DFT results

InGaZnO4 in the amorphous state, Zn atom (bonded to 4 O; 3.94 Å from the defect) at an O vacancy holding two H (charge 0; as two H on metals; the missing O was bonded to 1 In, 1 Ga and 1 Zn; nearest metals Ga at 1.9 Å, Zn at 2.3 Å, In at 2.5 Å, Ga at 2.8 Å and Ga at 3.1 Å) | r2SCAN (remark: not checked against measurements; a learned potential made the glass; includes a lasting rearrangement of the glass; with the core hole its sign may differ) | initial-state Zn 1s binding-energy shift (relative to its element's mean in the defect-free film): 0.04 eV | initial-state Zn 1s binding-energy shift (relative to the same atom without the defect): -0.09 eV
a-In–Ga–Zn–O with cation ratio In:Ga:Zn = 1:1:4, Zn atom (bonded to 4 O; 2.93 Å from the defect) at interstitial H (charge +1; as a hydroxyl; nearest metals Ga at 2.5 Å, Zn at 2.5 Å, Zn at 2.5 Å, Zn at 2.6 Å and Zn at 2.9 Å) | r2SCAN (remark: not checked against measurements; a learned potential made the glass; without the cell's charged background, about 0.2 eV higher per unit of positive charge; with the core hole its sign may differ) | initial-state Zn 1s binding-energy shift (relative to its element's mean in the defect-free film): 0.05 eV | initial-state Zn 1s binding-energy shift (relative to the same atom without the defect): 0.20 eV
a-In–Ga–Zn–O with cation ratio In:Ga:Zn = 1:3:6, Zn atom (bonded to 4 O; to 5 O without the defect; 2.11 Å from the defect) at an O vacancy holding two H (charge +2; as one H on metal and a hydroxyl; the missing O was bonded to 1 Ga and 3 Zn; nearest metals Ga at 1.8 Å, Zn at 2.1 Å, Zn at 2.3 Å, Zn at 2.8 Å and Zn at 3.3 Å) | r2SCAN (remark: not checked against measurements; a learned potential made the glass; the structure isn't a minimum in HSE06; without the cell's charged background, about 0.2 eV higher per unit of positive charge; with the core hole its sign may differ) | initial-state Zn 1s binding-energy shift (relative to its element's mean in the defect-free film): 0.79 eV | initial-state Zn 1s binding-energy shift (relative to the same atom without the defect): 0.40 eV
a-In–Ga–Zn–O with cation ratio In:Ga:Zn = 1:1:2, Zn atom (neighbours O at 1.92, 1.93 and 2.04 Å; H at 1.70 Å; nearest metal Zn at 2.94 Å; 1.7 Å from the defect) at an O vacancy holding two H (charge 0; as two H on metals; the missing O was bonded to 2 In and 2 Zn; nearest metals Zn at 2.1 Å, Zn at 2.2 Å, In at 2.2 Å, In at 2.5 Å and Zn at 3.5 Å) | r2SCAN (remark: not checked against measurements; a learned potential made the glass; with the core hole its sign may differ) | initial-state Zn 1s binding-energy shift (relative to its element's mean in the defect-free film): 0.22 eV | initial-state Zn 1s binding-energy shift (relative to the same atom without the defect): 0.21 eV
a-In–Ga–Zn–O with cation ratio In:Ga:Zn = 4:2:3, Zn atom (bonded to 4 O; to 3 O without the defect; 2.46 Å from the defect) at interstitial H (charge -1; as a hydroxyl; nearest metals Ga at 2.4 Å, Zn at 2.5 Å, Ga at 2.8 Å, Ga at 2.9 Å and In at 3.0 Å) | r2SCAN (remark: not checked against measurements; a learned potential made the glass; it may ionize in a larger cell; metals trap two of the electrons, and in HSE06 such forms are almost never as stable as charge +1; includes a lasting rearrangement of the glass; without the cell's charged background, about 0.2 eV higher per unit of positive charge; with the core hole its sign may differ) | initial-state Zn 1s binding-energy shift (relative to its element's mean in the defect-free film): -0.05 eV | initial-state Zn 1s binding-energy shift (relative to the same atom without the defect): -0.91 eV
amorphous Ga-Zn oxide (Ga:Zn = 1:2), Zn atom (bonded to 4 O; 3.74 Å from the defect) at interstitial H (charge +1; as a hydroxyl; nearest metals Zn at 2.5 Å, Zn at 2.7 Å, Zn at 2.8 Å, Ga at 2.8 Å and Ga at 3.1 Å) | r2SCAN (remark: not checked against measurements; a learned potential made the glass; includes a lasting rearrangement of the glass; without the cell's charged background, about 0.2 eV higher per unit of positive charge; with the core hole its sign may differ) | initial-state Zn 1s binding-energy shift (relative to its element's mean in the defect-free film): -0.10 eV | initial-state Zn 1s binding-energy shift (relative to the same atom without the defect): 0.08 eV
amorphous In-Zn oxide (In:Zn = 1:5), Zn atom (bonded to 4 O; to 5 O without the defect; 2.41 Å from the defect) at an O vacancy (charge +2; the missing O was bonded to 4 Zn; nearest metals Zn at 2.0 Å, Zn at 2.4 Å, Zn at 2.4 Å, Zn at 2.5 Å and Zn at 3.2 Å) | r2SCAN (remark: not checked against measurements; a learned potential made the glass; includes a lasting rearrangement of the glass; without the cell's charged background, about 0.2 eV higher per unit of positive charge; with the core hole its sign may differ) | initial-state Zn 1s binding-energy shift (relative to its element's mean in the defect-free film): 0.20 eV | initial-state Zn 1s binding-energy shift (relative to the same atom without the defect): 0.65 eV